Simulation summary

- Au2SnBi in Pmmn: r²SCAN+rVV10 imaginary part of the interband dielectric function at 0.5 eV 120, imaginary part of the interband dielectric function at 0.75 eV 59, imaginary part of the interband dielectric function at 1 eV 39, imaginary part of the interband dielectric function at 1.25 eV 34, imaginary part of the interband dielectric function at 1.5 eV 32, imaginary part of the interband dielectric function at 2 eV 19
- Mg3Fe2O5 in P-1: r2SCAN meta-GGA mean local plus induced spin moment per Fe atom 3.91 μ_B
- ordered Sr1.5Ca0.5NI in Cm: r²SCAN+rVV10 energy above the convex hull 10 meV per atom, E_coh per atom 3.93 eV atom⁻¹, ρ 4.75 g/cm3, formation energy with SOC -1.351 eV atom⁻¹
- C8H12B2N4O5 in P21212: r²SCAN+rVV10 enthalpy of formation -0.56 eV atom⁻¹